DFT results

orthorhombic Cs$_2$AgAs (Cmcm) by MS-PBEl (remark: doubtful) => mean electron effective mass 0.34 electron masses
hexagonal Y$_6$RuGa$_2$(10$\bar{1}$0) surface (P$\bar{6}$2m), t$_{film}$ = 20.0 Å by DFT-PBEsol => surface energy 1.1 J/m²
A15 V$_3$Al, Pd substitutional on Al, 1 out of 8 by DFT-PBEsol (remark: doubtful) => net spin moment of the cell 0.000 μB
ZrNbO4F (P2221), S substituting for O (next to 1 Nb), 1 in 16 by optPBE-vdW (remark: doubtful: it includes the strain energy of another functional's geometry) => substitution energy 3.5 eV
orthorhombic ordered In$_{0.75}$Ga$_{0.25}$As (Pmm2), neutral Ga vacancy defect, relative to the pure elements, supercell of 32 atoms by DFT-r2SCAN => formation energy 3.8 eV
orthorhombic Y$_3$GeC(100) surface (Cmcm), t$_{film}$ = 3.7 Å by DFT-HSE06 (remark: doubtful: it includes the strain energy of another functional's geometry) => surface energy 1.0 J/m²
monoclinic TaNb$_6$C$_3$N$_4$ (Cm), Cl substitutional on N (site 4 of 4), 1 out of 12 by DFT-PBEsol => density of states within about 0.4 eV of the Fermi level 0.425 states/eV per atom
Sr2Rh4AgSb3 (P-4m2), Au substituting for Rh (site 1 of 3), 1 in 16 by DFT-r2SCAN => substitution energy 0.9 eV